Calculated properties

crystal, symmetry, system, functional, remark, result
bare Ru(0001), -, "F atom (bonded to Ti, and to Ru of the surface; F-Ti 1.93 Å, F-surface Ru 2.19 Å; one of 2 alike) of intact adsorbed TiF4, coverage 0.99 per nm²", r2SCAN+rVV10, -, height relative to the topmost heavy atom of the surface before adsorption 2.2 angstrom
m-hafnium oxide, -, "Sc at the Hf position complexed with C at the O position, q = 0, 3-coordinate O site, point group C1", r2SCAN meta-GGA, -, C-O bond distance at the defect site 1.399 angstrom; total magnetic moment (spin contribution) 1 μ_B
ZnO, P63mc, "interstitial Cu at the threading mixed (a+c) dislocation, Burgers vector 1/3⟨11-23⟩, line along [0001], glide plane (1-100), lowest core structure found, one defect per 10.4 Å of line", r2SCAN meta-GGA, this method missed its lab check in Si; may not be converged with the cell's size, "dislocation binding energy of the defect with charge +1, positive if attractive 1.69 eV"
surface step Si2Cl6* → SiCl2SiCl3* + Cl* on the Ni termination of δ-Ni2Si(100) (cell axes b < a < c) covered beforehand with 1.9 CH2CHCH2 per nm², -, 1.05 nm² surface supercell, RPBE//rev-vdW-DF2, "the saddle is mainly another motion than the bond's breaking; the reactant is unbound in this method, so this means little", activation energy from the adsorbed reactant 0.50 eV
amorphous InGaZnO_x (In/Ga/Zn molar ratio 10/1/1), -, "O atom (bonded to 3 In and 1 Ga; 2.38 Å from the defect) at an O vacancy holding two H (charge +2; as one H on metal and a hydroxyl; the missing O was bonded to 2 In and 1 Ga; nearest metals Ga at 1.8 Å, In at 2.0 Å, In at 2.3 Å, In at 3.2 Å and In at 3.5 Å)", r2SCAN meta-GGA, "such values missed their lab check; a learned potential made the glass; the sign means little, as η is near 1", C_Q(¹⁷O) 2.90 MHz; EFG asymmetry parameter η 0.98
(0001) LaF3, -, "reaction La(acnac)* + F* + Hacnac(g) → La(acnac)2* + HF(g) (acnac = 4-iminopent-2-en-2-olate) at a top La atom (originally bonded to 9 F), surface unit cell of 1.33 nm²", rev-vdW-DF2//r2SCAN+rVV10, not checked against measurements; a state may be metastable, ΔE_uptake of the ligand 0.60 eV
α-cristobalite SiO2(101) surface with 4.9 single silanol groups per nm², -, "O atom (in C4H12NO3Si; bonded to O and Si; accepting an H bond from O) of the adsorbed product of the step O-SiH2(NEt2)* + O3 → O-SiH(NEt2)(OOOH)* (earlier: SiH2(NEt2)2 binds at O-H and loses NEt2 as HNEt2), surface coverage 0.61 nm⁻²", HSE06 ΔSCF on r2SCAN+rVV10 geometries, "its lab check passed, but had no case like this; the product may have lower forms; less sure, as electrons probably drifted into a level that the hole pulls down", "O 1s core ionization energy (relative to the vacuum level of the surface with no adsorbate, calibrated using one experimental peak) 538.96 eV; binding energy offset of the oxygen 1s photoemission peak from the substrate's own peak 1.01 eV"
the reaction Ti(N(CH3)2)3(Cp)* → Ti(N(CH3)2)3* + (Cp)* on Si-terminated C54-TiSi2(111) precovered with 8.8 Cl per nm², -, 1.82 nm² cell, harmonic transition-state theory on r2SCAN+rVV10//rev-vdW-DF2, "the same calculation in rev-vdW-DF2 missed its lab check on clean surfaces' barriers; the surface itself rearranges; the layer rearranges into a lower form than its reference; an adsorbed state may be short-lived; counts from the reactant's rearranged layer; may include a further rebuilding of the surface; a lower path may have been missed; may be too fast, as any rise to the separated fragments isn't counted", "log10(k_1/s⁻¹), forward step, T = 200 °C -4.5; log10(k_1/s⁻¹), forward step, T = 300 °C -1.3; log10(k_1/s⁻¹), forward step, T = 400 °C 0.9"
aqueous-phase Si–C scission by OH⁻ in the SiF3-CH2CH2SiH3 cluster model of SiC or SiCO, -, "extra explicit waters: 3, etchant: 1 M, mechanism: associative", ωB97M-V/SMD//B3LYP-D4, "this method missed its lab check; no saddle was found, so a constrained structure stands in for it", electronic energy ΔE of transition state 1 (hydrogen transfer and Si–O bond formation) referenced to the free reactants -18.9 kJ/mol
gas-phase abstraction Si(CH3)3(N(CH3)2) + O → Si(CH3)3(N(CH2)(CH3)) + OH, -, -, ωB97X-D3(BJ), -, C–H interatomic distance for the bond that reacts in the first reactant 1.10 angstrom; C–H Mayer bond order in the first reactant (reacting bond) 0.96; Hirshfeld partial charge on C at the reaction center of the first reactant -0.07 e
amorphous ternary oxide containing indium and zinc in a mole ratio of 1 to 2, -, O vacancy holding one H (charge -1; with two electrons trapped on metals), r2SCAN meta-GGA, "not checked against measurements; a learned potential made the glass; without the cell's charged background, about 0.2 eV higher per unit of positive charge; with the core hole its sign may differ; most sites may ionize in a larger cell; some sites include a lasting rearrangement of the glass; most sites are probably less stable than at charge +1", "site-averaged initial-state chemical shift of the O 1s binding energy (mean for neighbouring O atoms up to 4 Å from the defect, relative to their own defect-free values, 24 defect sites) -0.03 eV; initial-state O 1s ⟨E_B(with defect) − E_B(without defect)⟩ over the same O atoms within 4 Å of the defect (minimum of 24 sites) -0.30 eV; O 1s core-level shift ΔE_B in the initial-state approximation, averaged over all O within 4 Å of the defect and referenced to those atoms without the defect (highest value among 24 sites) 0.13 eV"
4H-SiC, P63mc, "Si on C's site next to Ti on Si's site, 4H polytype, charge +1, C3v symmetry, atom: the defect's Si, with 3 Si and 1 Ti as neighbours", HSE06 at r2SCAN's lattice, -, Einstein frequency along the stiffest axis (all other atoms fixed) 461 cm⁻¹
decomposition of SiH3N(CH3)2* to N(CH3)2* + SiH3* on CH2CHCH2-covered Co/Si-terminated CoSi(100) at 3.4 CH2CHCH2/nm², -, 1.17 nm² surface supercell, harmonic transition-state theory on optB88-vdW//rev-vdW-DF2, "the same calculation in rev-vdW-DF2 missed its lab check on clean surfaces' barriers; an adsorbed state may be short-lived; it may split as it lands; the layer rearranges into a higher form than its reference, and a lower one may exist; only an estimate, as no saddle converged; may be too fast, as any rise to the separated fragments isn't counted", "log10(k_1/s⁻¹), forward step, T = 200 °C -4.1; log10(k_1/s⁻¹), forward step, T = 300 °C -1.3; log10(k_1/s⁻¹), forward step, T = 400 °C 0.7"
amorphous In-Zn oxide (In:Zn = 2:1), -, "O atom (bonded to 3 In and 1 Zn; 3.58 Å from the defect) at interstitial H (charge -1; as a hydroxyl; nearest metals In at 2.4 Å, In at 2.7 Å, In at 2.7 Å, In at 2.8 Å and Zn at 2.8 Å)", r2SCAN meta-GGA, "not checked against measurements; a learned potential made the glass; the structure isn't a minimum in HSE06; it may ionize in a larger cell; metals trap two of the electrons, and in HSE06 such forms are almost never as stable as charge +1; without the cell's charged background, about 0.2 eV higher per unit of positive charge; with the core hole its sign may differ", initial-state contribution to the O 1s binding energy shift from the average over O atoms in the defect-free film -0.06 eV; initial-state O 1s core-level binding energy shift relative to the same atom in the defect-free structure 0.03 eV
alpha-alumina, -, "Cu interstitial defect, defect charge +2, spin moment 1 μ_B, 1×10²⁰ defects per cm³, 300 K, BTE-RTA, phonon-electron scattering not included", HSE06 (partly with r2SCAN force constants) + T-matrix and Boltzmann transport, the same calculation in r2SCAN missed its lab check on dopants that give free carriers; the defect's scattering is probably a little low; leaves out scattering by the defect's spin or reorientation, phonon frequency at 50% thermal conductivity accumulation 3.9 THz; phonon mean free path at 50% cumulative thermal conductivity 52 nm
Rh(MeCp)(chd) adsorbed on Rh(211) precovered with 11.2 H per nm², -, "1.78 nm² cell, chd: 1,3-cyclohexadiene", optB88-vdW//rev-vdW-DF2, "the same calculation in rev-vdW-DF2 missed its lab check on clean surfaces; an adsorbate's ring lies on the surface, and has nearly left its metal", adsorption energy E_ads (negative = bound) -2.21 eV; change in adsorption energy relative to the clean surface (positive = weaker binding) 0.87 eV
vapor-phase ligand metathesis of ScBr3 with SiH2I2 giving ScBr2I and SiH2BrI, -, -, ωB97M-V//ωB97X-D3(BJ), not checked against measurements, 298 K activation enthalpy for the singlet channel measured from the separated-reactant asymptote 15.4 kJ/mol
bare (010) face of beta-Ga2O3, -, "F atom (in F4Mo; bonded to Mo; F-Mo 1.83 Å) of reacted MoF6 (split into F4Mo (on Ga and O) and 2 × F (on Ga)), surface coverage 0.73 nm⁻²", r2SCAN on r2SCAN+rVV10 geometries, "the surface is metastable, as it has a lower form; other products may be lower; less sure, as electrons probably drifted into a level that the hole pulls down", Bader charge of F with the core hole (hole charge included) 0.06 e; Bader electron gain ΔN of the adsorbate in response to core ionization (overestimates the transferred charge) 0.58
low-density a-InGaZnO4 (ρ = 5.24 g/cm³), -, "In atom (neighbours O at 2.09, 2.10, 2.11, 2.24 and 2.42 Å; nearest metal Ga at 3.05 Å; 3.4 Å from the defect) at interstitial H (charge +1; as a hydroxyl; nearest metals Zn at 2.4 Å, Zn at 2.4 Å, Zn at 2.7 Å, In at 2.8 Å and Ga at 2.9 Å)", LAK on r2SCAN geometries, "such values missed their lab check, which had only other elements; a learned potential made the glass; includes a lasting rearrangement of the glass", indium-115 quadrupolar coupling C_Q 351 MHz; EFG asymmetry parameter η 0.35
"bare θ-TaN(0001), ending in Ta", -, "surface Ta atom (bonded to 3 N, and to Ru of the adsorbate; level with the adsorbate-free surface's top heavy atom; one of 3 alike) beside reacted RuO4 (split into Ru (on Ta) and 4 × O (on Ta)), surface coverage 1.12 nm⁻²", RPBE ΔSCF on r2SCAN+rVV10 geometries, "its lab check passed, but had no case like this; the surface is metastable, as it has a lower form; other products may be lower", binding energy offset of the tantalum 4f7/2 photoemission peak from the substrate's own peak -0.59 eV
amorphous In-Ga-Zn oxide (In:Ga:Zn = 1:3:2), -, "O atom (neighbours Ga at 1.85 Å (which has 4 O), Ga at 1.89 Å (4 O), Ga at 1.98 Å (5 O), In at 2.49 Å (6 O); 2.43 Å from the defect) at an O vacancy (charge +2; the missing O was bonded to 1 In, 2 Ga and 1 Zn; nearest metals In at 2.0 Å, Ga at 2.3 Å, Zn at 2.4 Å, Ga at 2.4 Å and In at 2.7 Å), 1 eV broadening, energy scale calibrated to ZnO's measured peak", r2SCAN with a full core hole, such values missed their lab check; a learned potential made the glass; includes a lasting rearrangement of the glass, "E_onset (O K-edge, σ = 0.25 Mb) 533.14 eV; O K-edge XAS centroid (528–548 eV) 539.07 eV; photon energy of the 1st of 3 absorption maxima at the oxygen K edge 534.9 eV; photon energy of O K-edge absorption peak 2 of 3 537.9 eV; O K-edge absorption peak energy (3rd of 3 peaks) 542.5 eV"
NiCl2* → NiCl* + Cl* elementary reaction on Si-terminated NiSi2 ((111) facet) with an Cl precoverage of 8.7 per nm², -, 1.15 nm² surface supercell, r2SCAN+rVV10//rev-vdW-DF2, "this method puts whole depositions too far uphill; the surface itself rearranges; the layer rearranges into a higher form than its reference, and a lower one may exist", energy of reaction with all species adsorbed separately -0.39 eV
amorphous In-Ga-Zn oxide (In:Ga:Zn = 3:2:1), -, "O atom (neighbours Ga at 1.81 Å (which has 4 O), Zn at 2.00 Å (4 O), In at 2.08 Å (5 O); 2.46 Å from the defect) at an O vacancy (charge +2; the missing O was bonded to 1 In, 1 Ga and 1 Zn; nearest metals In at 2.2 Å, Ga at 2.5 Å, Zn at 2.7 Å, Zn at 2.7 Å and In at 3.5 Å)", LAK ΔSCF on r2SCAN geometries, "not checked against measurements; a learned potential made the glass; without the cell's charged background, about 0.2 eV higher per unit of positive charge", O 1s core-level binding energy shift relative to the O average in the defect-free film 0.41 eV
"(Sc, W) co-doped monoclinic HfO2 (P21/c) with 12.5% Sc and 6.25% W on the cation sites", -, "zero pressure, one Hf26Sc4W2O64 SQS", r2SCAN+rVV10, not checked against measurements, direction-averaged optical permittivity 4.75